Computed values

crystal	symmetry	case	theory	remark	DOS within ~0.2 eV of E_F [states/eV per atom]
tetragonal TiNiSi₄	P4/mmm, tetragonal	-0.8% biaxial strain parallel to (100)	HSE06 hybrid DFT	-	0.281
rhombohedral PdAu₂Zn₂	R3̄m, rhombohedral	at 6 GPa	r2SCAN meta-GGA	-	0.205
rhombohedral Cu₃In₂Te₂	R3̄m, rhombohedral	-	r2SCAN meta-GGA	-	0.217
orthorhombic Rh₅Pb₃	Cmmm, orthorhombic	-	PBEsol+SOC	-	0.648
RuPt2Al4	R-3m	-	r²SCAN+SOC	-	0.260
tetragonal VMoN	P4/nmm, tetragonal	-	r²SCAN+SOC	-	0.565
hexagonal LaSiAl	P6₃/mmc, hexagonal	-	optPBE-vdW	doubtful	0.333
tetragonal La₃RuZn₂	P4/mmm, tetragonal	-	DFT-LDA	-	1.133